Calculated properties

DFT-PBEsol predicts that the (001) surface plane of Ba$_2$GaSe [Cmcm] (9.0 Å slab) has an E$_{vac}$ − E$_F$ of 2.24 eV.
DFT-HSE06 predicts that the (010) surface plane of In$_5$Al [Cmmm] (13.2 Å slab) has an E$_{vac}$ − E$_F$ of 4.19 eV.
DFT-r2SCAN predicts that S substituting for I (2-fold site) in a sheet of PdTeI2 (12.5% S) (remark: doubtful) has an E$_{vac}$ − E$_F$ of 5.95 eV.
DFT-PBEsol gives the (11$\bar{2}$0) surface plane of Hf$_2$InN [R3m] (4.8 Å slab) an E$_{vac}$ − E$_F$ of 3.68 eV.
rev-vdW-DF2 predicts that the (110) surface plane of TiMnCoGe [F$\bar{4}$3m] (6.1 Å slab) has an E$_{vac}$ − E$_F$ of 4.63 eV.
DFT-r2SCAN gives the (100) surface plane of Pd$_2$AuGa$_2$ [P4/mbm] (10.7 Å slab) an E$_{vac}$ − E$_F$ of 4.84 eV.
HSE12s predicts that the (11$\bar{2}$0) surface plane of CaYPd$_4$Al$_2$ [P$\bar{6}$m2] (4.3 Å slab) has an E$_{vac}$ − E$_F$ of 3.64 eV.
DFT (LDA) gives the (10$\bar{1}$0) surface plane of β-Cr$_2$N (8.2 Å slab) an E$_{vac}$ − E$_F$ of 4.25 eV. When Cr2N (P-31m) is measured, the work function is 3.45 eV (film, ion-plasma coating, glow-discharge cleaned, contact potential difference).
DFT (LDA) predicts that the (010) surface plane of CrMoAs$_2$ [Pmc2$_1$] (6.2 Å slab) has an E$_{vac}$ − E$_F$ of 3.79 eV.
DFT-HSE06 gives the (100) surface plane of YRhNiB$_2$C [I$\bar{4}$m2] (5.4 Å slab) an E$_{vac}$ − E$_F$ of 3.96 eV.
DFT-r2SCAN predicts that a (100) film of CrCo5 (about 7 Å thick ({110} on the underlying cubic axes), with Mn for the outermost Co) (remark: doubtful) has an E$_{vac}$ − E$_F$ of 3.72 eV.
DFT-PBEsol gives the (110) surface plane of Ti$_5$Pd$_3$ [P4/mmm] (4.1 Å slab) an E$_{vac}$ − E$_F$ of 3.84 eV.
DFT-PBEsol gives the (11-20) surface of Mg4Pt2PdAg [R-3m] (9.0 Å film) an E$_{vac}$ − E$_F$ of 4.12 eV.
r2SCAN+SOC predicts that the (110) surface plane of ZrAuIn [F$\bar{4}$3m] (6.8 Å slab) has an E$_{vac}$ − E$_F$ of 4.23 eV.
DFT-HSE06 gives the (110) surface plane of Sc$_4$O [Cmce] (11.2 Å slab) an E$_{vac}$ − E$_F$ of 2.80 eV.
DFT-r2SCAN predicts that a (100) slab of RhPt$_2$Zn (~8 Å thick ({110} of the parent tetragonal lattice), outermost Pt replaced by Ni) has an E$_{vac}$ − E$_F$ of 4.64 eV.
HSEsol predicts that the (110) surface plane of Sc$_3$Zr [P4/mmm] (4.5 Å slab) has an E$_{vac}$ − E$_F$ of 2.87 eV.
DFT-HSE06 gives a (101) slab of FeAu$_4$ (~8 Å thick ({551} of the parent cubic lattice), outermost Au replaced by Ag) an E$_{vac}$ − E$_F$ of 4.50 eV.
DFT-HSE06 predicts that the (100) surface of Au8InSn2 [C2/m] (14.7 Å film) (remark: doubtful) has an E$_{vac}$ − E$_F$ of 4.50 eV.
DFT-PBEsol predicts that the (0001) surface plane of Pt [P6$_3$/mmc] (11.5 Å slab) has an E$_{vac}$ − E$_F$ of 5.91 eV. As measured, Pt (Fm-3m) has a work function of 5.32 eV (Richardson plot, thermionic emission).
DFT-PBEsol gives the (110) surface plane of Au$_3$Sn$_2$Sb$_2$ [C2/m] (4.0 Å slab) an E$_{vac}$ − E$_F$ of 4.26 eV.
mBEEF predicts that the (110) surface plane of MgNi$_2$Al [Fm$\bar{3}$m] (4.1 Å slab) has an E$_{vac}$ − E$_F$ of 4.00 eV.
r2SCAN+rVV10 predicts that the (110) surface plane of V$_3$Ru$_2$ [P4/mmm] (4.2 Å slab) has an E$_{vac}$ − E$_F$ of 4.75 eV.
DFT-HSE06 predicts that a (100) slab of HfPd$_2$Au$_6$ (slab thickness of about 12 Å, indexed in the ordered cell, Au atoms nearest the surface replaced with Ag) has an E$_{vac}$ − E$_F$ of 4.19 eV.